When FC6H4NH2 adsorbed on bare molybdenum(110) (1.12 nm² periodic slab model) is calculated with r2SCAN+rVV10, the Δμ per cell on adsorption (positive for positive end outward) is 0.53 e Å, the ΔΦ is -0.90 eV, the zero-point vibrational energy correction to E_ads is -0.08 eV and the harmonic entropy change of adsorption, ΔS_ads(250 °C, 1 bar) is -212 J/(mol K).
We ran r2SCAN+rVV10 on AlCl3 adsorbed on bare W(110) (1.13 nm² cell) and found that its Δμ per cell on adsorption (positive for positive end outward) is -0.19 e Å, its ΔΦ is 0.30 eV, its zero-point vibrational energy correction to E_ads is 0.01 eV and its harmonic entropy change of adsorption, ΔS_ads(250 °C, 1 bar) is -161 J/(mol K).
We ran r2SCAN+rVV10 on trimethoxy(propyl)silane adsorbed on SiOCH, modeled as methylated amorphous SiO2 with 2.8 Si-CH3 and 1.4 OH per nm² (1.45 nm² periodic slab model) (remark: one patch of a glass that a learned potential made; the slab may have a lower form) and found that its Δμ per cell on adsorption (positive for positive end outward) is 0.07 e Å, its zero-point vibrational energy correction to E_ads is 0.06 eV and its harmonic entropy change of adsorption, ΔS_ads(250 °C, 1 bar) is -222 J/(mol K).
We ran r2SCAN+rVV10 on Si3H8 adsorbed on non-crystalline Al2O3 with 7.2 surface OH groups per square nanometer (1.11 nm² periodic slab model) (remark: includes a surface proton's move; one patch of a glass that a learned potential made; the slab has a lower form) and found that its Δμ per cell on adsorption (positive for positive end outward) is -0.09 e Å, its zero-point vibrational energy correction to E_ads is 0.06 eV and its harmonic entropy change of adsorption, ΔS_ads(250 °C, 1 bar) is -174 J/(mol K).
We ran r2SCAN+rVV10 on HfI4 adsorbed on bare cubic TaN(100), distorted (1.54 nm² periodic slab model) (remark: the ideal slab's distortion is peculiar to this cell) and found that its Δμ per cell on adsorption (positive for positive end outward) is -0.42 e Å, its ΔΦ is 0.35 eV, its zero-point vibrational energy correction to E_ads is 0.04 eV and its harmonic entropy change of adsorption, ΔS_ads(250 °C, 1 bar) is -213 J/(mol K).
When bis(diethylamino)silane adsorbed on bare ruthenium(0001) (1.57 nm² periodic slab model) is calculated with r2SCAN+rVV10, the Δμ per cell on adsorption (positive for positive end outward) is 0.85 e Å, the ΔΦ is -0.98 eV, the zero-point vibrational energy correction to E_ads is -0.12 eV and the harmonic entropy change of adsorption, ΔS_ads(250 °C, 1 bar) is -217 J/(mol K).
When bis(dimethylamino)dimethylsilane adsorbed on bare TiN(100) (1.16 nm² cell) is calculated with r2SCAN+rVV10, the Δμ per cell on adsorption (positive for positive end outward) is 0.61 e Å, the ΔΦ is -0.97 eV, the zero-point vibrational energy correction to E_ads is 0.09 eV and the harmonic entropy change of adsorption, ΔS_ads(250 °C, 1 bar) is -238 J/(mol K).
We ran r2SCAN+rVV10 on bis(2,4-dimethylpentadienyl)ruthenium adsorbed on H-capped silicon (100)-(2×1) surface, one H on each atom of the dimers (1.18 nm² periodic slab model) (remark: crowded by its periodic images) and found that its Δμ per cell on adsorption (positive for positive end outward) is 0.31 e Å, its zero-point vibrational energy correction to E_ads is 0.00 eV and its harmonic entropy change of adsorption, ΔS_ads(250 °C, 1 bar) is -182 J/(mol K).
We ran r2SCAN+rVV10 on B2H6 adsorbed on amorphous Si3N4 surface with 4.3 NH2 nm⁻² and 4.3 NH nm⁻² (1.16 nm² periodic slab model) (remark: one patch of a glass that a learned potential made; the slab has a lower form) and found that its Δμ per cell on adsorption (positive for positive end outward) is -0.10 e Å, its zero-point vibrational energy correction to E_ads is 0.03 eV and its harmonic entropy change of adsorption, ΔS_ads(250 °C, 1 bar) is -122 J/(mol K).
When (benzene)(1,3-cyclohexadiene)ruthenium adsorbed on amorphous WO3, OH coverage 4.1 nm⁻² (native WOx model) (1.46 nm² periodic slab model) is calculated with r2SCAN+rVV10 (remark: one patch of a glass that a learned potential made), the Δμ per cell on adsorption (positive for positive end outward) is 0.61 e Å, the zero-point vibrational energy correction to E_ads is 0.05 eV and the harmonic entropy change of adsorption, ΔS_ads(250 °C, 1 bar) is -194 J/(mol K).
We ran r2SCAN+rVV10 on H2 adsorbed on a full inhibitor layer of 3-hexyne (bound by hexyne + H* → C6H11*; 2.8 per nm²) on model native oxide of Cu: Cu2O(100), bridging OH coverage 5.6 per nm² (1.43 nm² periodic slab model) and found that its Δμ per cell on adsorption (positive for positive end outward) is -0.01 e Å, its zero-point vibrational energy correction to E_ads is 0.06 eV and its harmonic entropy change of adsorption, ΔS_ads(250 °C, 1 bar) is -74 J/(mol K).
When H2 adsorbed on a full inhibitor layer of ethanol (bound by EtOH + OH* → C2H5O* + H2O; 4.1 per nm²) on amorphous TiO2 with 4.1 OH per nm² (1.46 nm² cell) is calculated with r2SCAN+rVV10 (remark: one patch of a glass that a learned potential made), the Δμ per cell on adsorption (positive for positive end outward) is -0.01 e Å, the zero-point vibrational energy correction to E_ads is 0.05 eV and the harmonic entropy change of adsorption, ΔS_ads(250 °C, 1 bar) is -70 J/(mol K).
We ran r2SCAN+rVV10 on 1-hexene adsorbed on bare copper(111) (0.88 nm² periodic slab model) and found that its Δμ per cell on adsorption (positive for positive end outward) is 0.51 e Å, its ΔΦ is -1.05 eV, its zero-point vibrational energy correction to E_ads is -0.02 eV and its harmonic entropy change of adsorption, ΔS_ads(250 °C, 1 bar) is -178 J/(mol K).
We ran r2SCAN+rVV10 on SiHCl3 adsorbed on Si0.5Ge0.5(100)-(2×1), with one H on each dimer atom (1.22 nm² cell) (remark: one random arrangement of the alloy) and found that its Δμ per cell on adsorption (positive for positive end outward) is -0.12 e Å, its zero-point vibrational energy correction to E_ads is 0.01 eV and its harmonic entropy change of adsorption, ΔS_ads(250 °C, 1 bar) is -149 J/(mol K).
When ethanol adsorbed on amorphous MoO3 with 4.1 OH per nm² (a model of molybdenum's native oxide) (1.46 nm² cell) is calculated with r2SCAN+rVV10 (remark: one patch of a glass that a learned potential made), the Δμ per cell on adsorption (positive for positive end outward) is 0.43 e Å, the zero-point vibrational energy correction to E_ads is 0.07 eV and the harmonic entropy change of adsorption, ΔS_ads(250 °C, 1 bar) is -168 J/(mol K).
We ran r2SCAN+rVV10 on trichloro(cyclopentadienyl)hafnium adsorbed on non-crystalline HfO2 with 6.7 surface OH groups per square nanometer (1.19 nm² periodic slab model) (remark: one patch of a glass that a learned potential made) and found that its Δμ per cell on adsorption (positive for positive end outward) is -0.19 e Å, its zero-point vibrational energy correction to E_ads is 0.06 eV and its harmonic entropy change of adsorption, ΔS_ads(250 °C, 1 bar) is -217 J/(mol K).